CuPt-ordered In2AsP in R3m, O on As's site by hybrid DFT (HSE06) -> charge-state transition level (+/0) referenced to the VBM 0.83 eV, charge-state transition level (+/0) under the CBM 0.00 eV